First-principles data

tetragonal ScInBiO2 in I4mm; DFT-LDA (remark: doubtful: the cell and its end members may not have kept one structure); enthalpy of mixing ΔH_mix from the I4/mmm end members Sc2BiO2 and In2BiO2 10.07 meV atom⁻¹